DFT-r2SCAN run on Ba3CaIrO6 [#167] finished: magnetisation = 0.065 T
DFT-r2SCAN run on GdO2 [#12] finished: electron density of states mass = 3.2 m_e, effective density of conduction states at 300 K = 1.5e+20 per cm³, distance to the next conduction band of its spin = 0.44 eV, hole mass = 1.7 m_e, hole density of states mass = 3.4 m_e, effective density of valence states at 300 K = 1.5e+20 per cm³
DFT-r2SCAN run on MgTi3Pd12 [P4/mmm] finished: wavelength (dip in reflectance) = 490 nm, reflectance (dip in reflectance) = 57 %
r2SCAN+rVV10 run on KGe3As3 [#62] finished: gap slope with pressure = -325 meV/GPa, calculated gap slope with log volume = 5.01 eV, calculated least direct gap slope with log volume = 4.13 eV, hydrostatic bulk modulus = 15.4 GPa
DFT-r2SCAN run on CaZr4Pd5 [#123] finished: plasma frequency = 4.04 eV, rms Fermi velocity = 3.96 ×10⁵ m/s, resistivity times mean free path = 13.0 ×10⁻¹⁶ Ω m², lowest plasma frequency = 1.97 eV, highest plasma frequency = 4.75 eV, resistivity times mean free path along best axis = 9.46 ×10⁻¹⁶ Ω m²
r2SCAN+U run on MnPtSbO6 [#7] finished: energy above hull = 16 meV/atom, density = 7.85 g/cm³, formation energy with spin-orbit coupling = -1.452 eV/atom
r2SCAN+rVV10 run on Rb2PbPuTe4 [#10] finished: electron density of states mass = 6.3 m_e, effective density of conduction states at 300 K = 4e+20 per cm³, distance to the next conduction band of its spin = 0.05 eV, hole mass = 1.5 m_e, hole density of states mass = 2.0 m_e, effective density of valence states at 300 K = 7.2e+19 per cm³
DFT-r2SCAN run on HoMn6Sn6 [P6/mmm] (remark: 4f levels left out) finished: states at Fermi level with spin-orbit coupling = 0.52 per eV per atom
r2SCAN+rVV10 run on C16H17ClN4OS [#2] finished: electrons per atom (filled shells, N 2p) = 3.5, band centre from the valence band top (filled shells, N 2p) = -4.82 eV, electrons per atom (filled shells, S 3p) = 3.8, band centre from the valence band top (filled shells, S 3p) = -2.87 eV, electrons per atom (filled shells, Cl 3p) = 5.1, band centre from the valence band top (filled shells, Cl 3p) = -3.50 eV
DFT-r2SCAN run on La6YMg [P4/mmm] finished: energy of formation = -0.01 eV/atom
DFT-r2SCAN run on NaPt2Se3 [#186] finished: electron density of states mass = 1.2 m_e, effective density of conduction states at 300 K = 3.4e+19 per cm³, distance to the next conduction band = 0.05 eV, hole mass = 2.6 m_e, hole density of states mass = 10 m_e, effective density of valence states at 300 K = 8e+20 per cm³
DFT-r2SCAN run on Y3CBi [#65] finished: interband ε2 (0.5 eV) = 25, interband ε2 (0.75 eV) = 22, interband ε2 (1 eV) = 17, interband ε2 (1.25 eV) = 12, interband ε2 (1.5 eV) = 13, interband ε2 (2 eV) = 12
r2SCAN+rVV10 run on C30H18F4 [P-1] finished: volume = 9.4 Å³/atom
DFT-r2SCAN run on La2Ag2GeSi [#187] finished: shear modulus = 43.5 GPa, Young's modulus = 110 GPa, Poisson ratio = 0.26, density = 6.87 g/cm³, hydrostatic bulk modulus = 76.2 GPa, universal anisotropy index = 0.13
r2SCAN+rVV10 run on BaYTe2F [P4/mmm] finished: field gradient Vzz (Te) = 7.19 ×10²¹ V/m², field gradient's asymmetry (Te) = 0.97, field gradient Vzz (F) = 3.44 ×10²¹ V/m², field gradient's asymmetry (F) = 0.00
r2SCAN+rVV10 run on Ba3SiSe5 [Pnma] finished: hole mass (along a) = 0.75 m_e, hole mass (along c) = 3.7 m_e, hole mass (along b) = 8.5 m_e
DFT-HSE06 run on Sr2Cu(SeO3)2Cl2 [P21/c] finished: calculated band gap = 3.69 eV
DFT-r2SCAN run on Ca2AgZn7 [#115] finished: interband ε2 (3 eV) = 4.2, interband ε2 (5 eV) = 4.6
DFT-r2SCAN run on CrPd6Au [#123] finished: states at the Fermi level per eV per atom of its element (Cr 3d) = 1.30, states at the Fermi level per eV per atom of its element (Pd 4d) = 1.28, states at the Fermi level per eV per atom of its element (Au 5d) = 0.28
DFT-r2SCAN run on Ba3Pt4Sn4 [I-43m] finished: states at Fermi level with spin-orbit coupling = 0.67 per eV per atom
DFT-r2SCAN run on Ba4SrB3N6 [#229] finished: field gradient Vzz (Ba) = -2.93 ×10²¹ V/m², field gradient's asymmetry (Ba) = 0.00, quadrupole coupling size (Ba) = 16.7 MHz, highest NQR line (Ba) = 8.37 MHz, field gradient Vzz (Sr) = 0.00 ×10²¹ V/m², field gradient Vzz (B) = -3.38 ×10²¹ V/m²
r2SCAN+rVV10 run on HfNbSe4 [#12] finished: energy of formation = -1.21 eV/atom
DFT-r2SCAN run on SrLa3Ga2 [Pmc21] finished: mean Bader charge (Sr) = 1.20 e, mean Bader charge (La) = 0.96 e, mean Bader charge (Ga) = -2.04 e
r2SCAN+U run on NaGaUCl6 [#163] finished: hole mass (in the ab plane) = 1.8 m_e, hole mass (along c) = 16 m_e